First-principles data

* Fe2Co2PtNi3 (space group Pmm2), neutral O interstitial, 32-atom cell, from the pure elements: SCAN+rVV10 (remark: doubtful: it includes the strain energy of another functional's geometry) defect formation energy -0.63 eV
* Y2Sc2O (space group P4/mmm), neutral Sc vacancy (14-fold site), 30-atom cell, from the pure elements: r²SCAN defect formation energy 2.84 eV
* Pt2Au13 (space group P-1), neutral Pt interstitial, 30-atom cell, Pt-rich: HSE06 (remark: doubtful: it includes the strain energy of another functional's geometry) defect formation energy 4.02 eV
* CoAu2CuSn4 (space group P3m1), neutral Sn vacancy (next to 3 Au and 3 Cu), 32-atom cell, from the pure elements: HSE06 (remark: doubtful: it includes the strain energy of another functional's geometry) defect formation energy 1.37 eV
* orthorhombic WYO₄ (space group Cmmm), V_O× (4-fold site), 24-atom cell, from the pure elements: r²SCAN defect formation energy 3.90 eV
* monoclinic CdCaI₄ (space group C2/m), Oᵢ×, 36-atom cell, from the pure elements: rev-vdW-DF2 (remark: doubtful: it includes the strain energy of another functional's geometry) defect formation energy -0.79 eV
* cubic ScMg₇ (space group Fm-3m), Mgᵢ×, 64-atom cell, Sc-rich: r2SCAN-L (remark: doubtful: it includes the strain energy of another functional's geometry) defect formation energy 1.42 eV
* orthorhombic manganese dioxide (MnO₂) (space group Pnnm), Oᵢ×, 24-atom cell, O-rich: HSE06 (remark: doubtful: it includes the strain energy of another functional's geometry) defect formation energy 3.96 eV
* cubic AuPtCa₂ (space group Fm-3m), Au_Pt×, 32-atom cell, from the pure elements: r2SCAN+D3(BJ)-ATM defect formation energy 0.37 eV
* monoclinic Ir₂Ca₃Si₄ (space group C2/m), Ir_Si× (next to 3 Ir), 27-atom cell, from the pure elements: HSE06 (remark: doubtful: it includes the strain energy of another functional's geometry) defect formation energy 2.06 eV
* monoclinic Ga₄In₄As₇Sb (space group Pm), V_Ga× (site 1 of 4), 32-atom cell, from the pure elements: PET-OMat-S (machine-learned potential) defect formation energy 2.31 eV
* Heusler Ga₂RhLi, Li_Rh×, 64-atom cell, from the pure elements: TM (remark: doubtful: it includes the strain energy of another functional's geometry) defect formation energy 1.30 eV
* tetragonal SnAuPd₂ (space group P4/mmm), Au_Pd×, 32-atom cell, from the pure elements: r²SCAN defect formation energy 0.85 eV
* rhombohedral MoNb₄S₁₀ (space group R3m), V_S× (site 5 of 10), 45-atom cell, from the pure elements: rev-vdW-DF2 (remark: doubtful: it includes the strain energy of another functional's geometry) defect formation energy 2.81 eV
* cubic Sn₂Ti₆O (space group Fm-3m), Tiᵢ×, 36-atom cell, from the pure elements: PBEsol defect formation energy 3.97 eV
* In5AlNP5 (space group Cm), neutral P vacancy (site 3 of 5), 24-atom cell, from the pure elements: PET-OMat-S (machine-learned potential) defect formation energy 2.19 eV
* monoclinic AlGa₅Sb₆ (space group Pm), Al_Ga× (site 4 of 5), 24-atom cell, from the pure elements: SevenNet-0 (machine-learned potential) defect formation energy -0.12 eV
* orthorhombic W₃TiN₄ (space group Imm2), V_N× (next to 2 Ti and 4 W), 32-atom cell, from the pure elements: r2SCAN+SOC (remark: doubtful: it includes the strain energy of another functional's geometry) defect formation energy 2.20 eV
* La2Ni2Ga (space group Cmmm), neutral Ni vacancy, 30-atom cell, from the pure elements: MACE-MPA-0 (machine-learned potential) defect formation energy 0.72 eV
* Zr2TiN2 (space group C2/m), neutral Zr vacancy (4-fold site), 30-atom cell, from the pure elements: optPBE-vdW (remark: doubtful: it includes the strain energy of another functional's geometry) defect formation energy 3.66 eV
* rhombohedral Al₂GaIn₄As₇ (space group R3m), Ga_In× (site 4 of 4), 42-atom cell, from the pure elements: r2SCAN+D4 (remark: doubtful: it includes the strain energy of another functional's geometry) defect formation energy -0.13 eV
* tetragonal Ru₆NbTa₂Ti₃ (space group I4/mmm), V_Ta×, 24-atom cell, from the pure elements: r²SCAN defect formation energy 1.55 eV
* rhombohedral AlZnSrBa (space group R3m), V_Sr×, 28-atom cell, from the pure elements: r²SCAN defect formation energy 2.05 eV
* tetragonal Co₂CeP₂ (space group I4/mmm), V_Ce×, 25-atom cell, from the pure elements: OFR2 (remark: doubtful: it includes the strain energy of another functional's geometry) defect formation energy 4.00 eV